Hf5N8Ti2 (space group Immm, no. 71) (compare: mixture) was studied in GGA-PBEsol, where its V_0 (PBEsol) equals 11.38 Å3/atom and its PBEsol formation enthalpy ΔH_f at 0 K equals -1.817 eV per atom.